Simulation summary

near-interface As dangling bond back-bonded to one Al, one Ga and one In in Al2O3/As-terminated In0.5Ga0.5As(001), 1.1 Å into the In0.5Ga0.5As from interface 1, the upper As-terminated (001) face of In0.5Ga0.5As against Al2O3, total charge +1, reaction: As-H + H in a bond of the channel → bare As + H2; HISS (remark: one path at one site in one model; the bonds that change differ from those named; not checked against measurements); E_initial w.r.t. isolated dangling bond (q = 0) + H2(g) + hole at the In0.5Ga0.5As VB edge: -0.78 eV; relative TS energy (reference: neutral dangling bond alone + H2 gas + hole at Ev of In0.5Ga0.5As): 0.84 eV; final-state energy relative to the isolated neutral dangling bond, gas-phase H2 and a hole at the In0.5Ga0.5As VBM: -0.44 eV